orthorhombic Ta3N5, Ru at the Ta position (site 2 of 2), 1 in 18 / r²SCAN / net spin moment of the cell 3 μB